- V₃CAs in Cmcm, no. 63: N12 ΔHf -0.66 eV atom⁻¹